Simulation summary

PET-OMat-S+D3(BJ) (machine-learned potential) gives Ga4AlP4As (Cm) a bulk modulus of 80 GPa.